Computed values

B3LYP-D4/C-PCM with no outer waters run on [GeF(OH)3(H2O)] (solvent: water), trigonal bipyramidal, singlet finished: largest harmonic vibrational wave number ν̃ = 3799 1/cm
PBE0-D3(BJ)//ωB97X-D3(BJ) run on gaseous Sc(OH), name: hydroxoscandium (remark: not checked against measurements; not a one-electron transition, so may not be a spectrum's first strong band) finished: vertical ionization potential = 6.08 eV
CCSD(T)//ωB97X-D3(BJ) run on gaseous BBr2(SH), name: dibromo(sulfanyl)borane (remark: not checked against measurements) finished: vertical ionization potential = 10.44 eV, IE_ad = 10.13 eV, adiabatic electron affinity EA_ad = 0.53 eV, vertical detachment energy of the anion = 1.84 eV
PBEsol + Kubo-Greenwood run on cubic Al2Ca (Fd-3m, cubic), anti-site disordering, long-range order parameter 0.76, where 1 is ordered and 0 random, atoms at rest, averaged over directions (remark: not checked against measurements) finished: ρ0 = 82.4 μΩ-cm